First-principles data

## non-crystalline HfO₂ carrying 6.7 OH per nm² of surface, F atom (bonded to S; F-S 1.57 Å; one of 2 alike) of intact adsorbed SF4, surface coverage 0.84 nm⁻²
r2SCAN on r2SCAN+rVV10 geometries results
remark: one small patch, and a learned potential made the glass; less sure, as electrons probably drifted into a level that the hole pulls down
Bader charge on core-ionised F, counting the hole's positive charge: 0.04 e
Bader electron gain ΔN of the adsorbate in response to core ionization (overestimates the transferred charge): 0.35